We ran r2SCAN+U+rVV10 on CuO [C2/c] (remark: not an altermagnet) and found that its current spin polarization along the optimal direction is 0.00 %, its maximal altermagnetic spin-splitting energy is 0.00 eV and its mean altermagnetic spin-splitting energy ⟨ΔE⟩ is 0.000 eV.

We ran r2SCAN+U on orthorhombic CuBeO2 [Pna2_1] (remark: not an altermagnet) and found that its current spin polarization along the optimal direction is 0.00 %, its maximal altermagnetic spin-splitting energy is 0.00 eV and its mean altermagnetic spin-splitting energy ⟨ΔE⟩ is 0.000 eV.

When monoclinic Mn2O(PO4) [P2_1/c] is calculated with r2SCAN+U, the current spin polarization along the optimal direction is 0.00 %, the maximal altermagnetic spin-splitting energy is 0.00 eV, the mean altermagnetic spin-splitting energy ⟨ΔE⟩ is 0.000 eV and the energy by which the lowest altermagnetic ordering is favored over its best non-AM competitor is -4.7 meV per magnetic atom.

We ran r²SCAN on Y4MnFe3O12 [P21/c] (remark: not an altermagnet) and found that its current spin polarization along the optimal direction is 0.00 %, its maximal altermagnetic spin-splitting energy is 0.00 eV and its mean altermagnetic spin-splitting energy ⟨ΔE⟩ is 0.000 eV.

When tetragonal MnO [P4_2/mnm] is calculated with r2SCAN+U, the current spin polarization along the optimal direction is 0.00 %, the maximal altermagnetic spin-splitting energy is 0.00 eV, the mean altermagnetic spin-splitting energy ⟨ΔE⟩ is 0.000 eV and the energy by which the lowest altermagnetic ordering is favored over its best non-AM competitor is -3.6 meV per magnetic atom.

When orthorhombic TbFeSi [Pnma] is calculated with r²SCAN, the current spin polarization along the optimal direction is 0.00 %, the maximal altermagnetic spin-splitting energy is 0.00 eV, the mean altermagnetic spin-splitting energy ⟨ΔE⟩ is 0.000 eV and the energy by which the lowest altermagnetic ordering is favored over its best non-AM competitor is -8.7 meV per magnetic atom.

When monoclinic Nb3MoO8 [Cm] is calculated with r2SCAN+U (remark: not an altermagnet), the current spin polarization along the optimal direction is 0.00 %, the maximal altermagnetic spin-splitting energy is 0.00 eV and the mean altermagnetic spin-splitting energy ⟨ΔE⟩ is 0.000 eV.

We ran r²SCAN on tetragonal MnFe3PdB4 [P4_2mc] and found that its current spin polarization along the optimal direction is 7 %, its maximal altermagnetic spin-splitting energy is 0.60 eV, its mean altermagnetic spin-splitting energy ⟨ΔE⟩ is 0.154 eV and its energy by which the lowest altermagnetic ordering is favored over its best non-AM competitor is 4.1 meV per magnetic atom.

When tetragonal Nd2Fe2O3Se2 [I4/mmm] is calculated with r²SCAN, the current spin polarization along the optimal direction is 0.00 %, the maximal altermagnetic spin-splitting energy is 0.00 eV, the mean altermagnetic spin-splitting energy ⟨ΔE⟩ is 0.000 eV and the energy by which the lowest altermagnetic ordering is favored over its best non-AM competitor is -38.4 meV per magnetic atom.

When monoclinic SrMnRuO5 [C2] is calculated with r²SCAN (remark: not an altermagnet, but too close in energy to one to be ranked), the current spin polarization along the optimal direction is 0.00 %, the maximal altermagnetic spin-splitting energy is 0.00 eV and the mean altermagnetic spin-splitting energy ⟨ΔE⟩ is 0.000 eV.

When tetragonal TbFeC [P4_2/mmc] is calculated with r²SCAN, the current spin polarization along the optimal direction is 0.00 %, the maximal altermagnetic spin-splitting energy is 0.00 eV, the mean altermagnetic spin-splitting energy ⟨ΔE⟩ is 0.000 eV and the energy by which the lowest altermagnetic ordering is favored over its best non-AM competitor is -160.8 meV per magnetic atom.

When CuNi2O3 [C2/c] is calculated with r2SCAN+U (remark: not an altermagnet), the current spin polarization along the optimal direction is 0.00 %, the maximal altermagnetic spin-splitting energy is 0.00 eV and the mean altermagnetic spin-splitting energy ⟨ΔE⟩ is 0.000 eV.

We ran r²SCAN on orthorhombic YCo [Pnma] (remark: not an altermagnet, but too close in energy to one to be ranked) and found that its current spin polarization along the optimal direction is 0.00 %, its maximal altermagnetic spin-splitting energy is 0.00 eV and its mean altermagnetic spin-splitting energy ⟨ΔE⟩ is 0.000 eV.

We ran r²SCAN on cubic PbCu6O8 [Fm-3m] and found that its current spin polarization along the optimal direction is 0.00 %, its maximal altermagnetic spin-splitting energy is 0.00 eV, its mean altermagnetic spin-splitting energy ⟨ΔE⟩ is 0.000 eV and its energy by which the lowest altermagnetic ordering is favored over its best non-AM competitor is -0.9 meV per magnetic atom.

When monoclinic V3O4 [C2/c] is calculated with r2SCAN+U (remark: not an altermagnet), the current spin polarization along the optimal direction is 0.00 %, the maximal altermagnetic spin-splitting energy is 0.00 eV and the mean altermagnetic spin-splitting energy ⟨ΔE⟩ is 0.000 eV.

When VO2 [C2/c] is calculated with r2SCAN+U (remark: not an altermagnet), the current spin polarization along the optimal direction is 0.00 %, the maximal altermagnetic spin-splitting energy is 0.00 eV and the mean altermagnetic spin-splitting energy ⟨ΔE⟩ is 0.000 eV.

We ran r2SCAN+U on Fe2O(AsO4) [P2/c] and found that its current spin polarization along the optimal direction is 0.00 %, its maximal altermagnetic spin-splitting energy is 0.00 eV, its mean altermagnetic spin-splitting energy ⟨ΔE⟩ is 0.000 eV and its energy by which the lowest altermagnetic ordering is favored over its best non-AM competitor is 0.0 meV per magnetic atom.

We ran r²SCAN on monoclinic Na3NiF6 [P2_1/c] and found that its current spin polarization along the optimal direction is 0.00 %, its maximal altermagnetic spin-splitting energy is 0.00 eV, its mean altermagnetic spin-splitting energy ⟨ΔE⟩ is 0.000 eV and its energy by which the lowest altermagnetic ordering is favored over its best non-AM competitor is -0.1 meV per magnetic atom.

We ran r²SCAN on tetragonal PbCu2O4 [I4_1/a] and found that its current spin polarization along the optimal direction is 0.00 %, its maximal altermagnetic spin-splitting energy is 0.00 eV, its mean altermagnetic spin-splitting energy ⟨ΔE⟩ is 0.000 eV and its energy by which the lowest altermagnetic ordering is favored over its best non-AM competitor is -7.5 meV per magnetic atom.

We ran r2SCAN+U on orthorhombic In2VO5 [Pna2_1] (remark: not an altermagnet, but too close in energy to one to be ranked) and found that its current spin polarization along the optimal direction is 0.00 %, its maximal altermagnetic spin-splitting energy is 0.00 eV and its mean altermagnetic spin-splitting energy ⟨ΔE⟩ is 0.000 eV.

When BiRuO4 [Pbcn] is calculated with r²SCAN (remark: not an altermagnet), the current spin polarization along the optimal direction is 0.00 %, the maximal altermagnetic spin-splitting energy is 0.00 eV and the mean altermagnetic spin-splitting energy ⟨ΔE⟩ is 0.000 eV.

We ran r²SCAN on GdMoO5 [P21/c] (remark: not an altermagnet) and found that its current spin polarization along the optimal direction is 0.00 %, its maximal altermagnetic spin-splitting energy is 0.00 eV and its mean altermagnetic spin-splitting energy ⟨ΔE⟩ is 0.000 eV.

We ran r²SCAN on tetragonal Mn4Ni3Cu8Au [P4/mmm] and found that its current spin polarization along the optimal direction is 51 %, its maximal altermagnetic spin-splitting energy is 0.64 eV, its mean altermagnetic spin-splitting energy ⟨ΔE⟩ is 0.104 eV and its energy by which the lowest altermagnetic ordering is favored over its best non-AM competitor is 42.7 meV per magnetic atom.

When CuNi2O4 [C2/c] is calculated with r2SCAN+U (remark: not an altermagnet), the current spin polarization along the optimal direction is 0.00 %, the maximal altermagnetic spin-splitting energy is 0.00 eV and the mean altermagnetic spin-splitting energy ⟨ΔE⟩ is 0.000 eV.

We ran r2SCAN+U on CsCeMnCl7 [P42/mmc] (remark: not an altermagnet) and found that its current spin polarization along the optimal direction is 0.00 %, its maximal altermagnetic spin-splitting energy is 0.00 eV and its mean altermagnetic spin-splitting energy ⟨ΔE⟩ is 0.000 eV.

We ran r2SCAN+U+rVV10 on monoclinic MoOBr2 [C2/c] and found that its current spin polarization along the optimal direction is 0.00 %, its maximal altermagnetic spin-splitting energy is 0.00 eV, its mean altermagnetic spin-splitting energy ⟨ΔE⟩ is 0.000 eV and its energy by which the lowest altermagnetic ordering is favored over its best non-AM competitor is -5.8 meV per magnetic atom.

We ran r²SCAN on triclinic Ca2FeNbO6 [P1] (remark: not an altermagnet) and found that its current spin polarization along the optimal direction is 0.00 %, its maximal altermagnetic spin-splitting energy is 0.00 eV and its mean altermagnetic spin-splitting energy ⟨ΔE⟩ is 0.000 eV.

When santarosaite (CuB2O4) is calculated with r2SCAN+U+rVV10 (remark: not an altermagnet, but too close in energy to one to be ranked), the current spin polarization along the optimal direction is 0.00 %, the maximal altermagnetic spin-splitting energy is 0.00 eV and the mean altermagnetic spin-splitting energy ⟨ΔE⟩ is 0.000 eV.

When FeVO(PO4) [C2/c] is calculated with r2SCAN+U (remark: not an altermagnet), the current spin polarization along the optimal direction is 0.00 %, the maximal altermagnetic spin-splitting energy is 0.00 eV and the mean altermagnetic spin-splitting energy ⟨ΔE⟩ is 0.000 eV.

When WCo3 [P-6m2] is calculated with r²SCAN (remark: not an altermagnet), the current spin polarization along the optimal direction is 0.00 %, the maximal altermagnetic spin-splitting energy is 0.00 eV and the mean altermagnetic spin-splitting energy ⟨ΔE⟩ is 0.000 eV.

When monoclinic CrVSiO4F [C2/c] is calculated with r²SCAN (remark: not an altermagnet), the current spin polarization along the optimal direction is 0.00 %, the maximal altermagnetic spin-splitting energy is 0.00 eV and the mean altermagnetic spin-splitting energy ⟨ΔE⟩ is 0.000 eV.

When tetragonal YMn2Co2Ga2Ge2 [I4mm] is calculated with r²SCAN (remark: not an altermagnet), the current spin polarization along the optimal direction is 0.00 %, the maximal altermagnetic spin-splitting energy is 0.00 eV and the mean altermagnetic spin-splitting energy ⟨ΔE⟩ is 0.000 eV.